DFT results

Formula	Case	Functional	Remark	Half the slab's total excess 2D stress along the 5.25 Å lattice vector (tensile positive) [N/m]	Excess stress per surface transverse to the 5.25 Å cell edge (positive values tensile) [N/m]	Absolute in-plane excess shear stress per surface parallel to the 5.25 Å cell edge [N/m]
freestanding (011)-oriented Hf0.5Zr0.5O2 thin film 8 cation layers thick, cut from the ferroelectric orthorhombic Pca2_1 phase	polar axis c, Hf and Zr in alternate planes, with 1 × (3 O replaced by 2 N) on each face per 37 Å² cell	r2SCAN+rVV10	not checked against measurements; includes the effect of the field from its faces' net charge	-0.32	3.68	0.33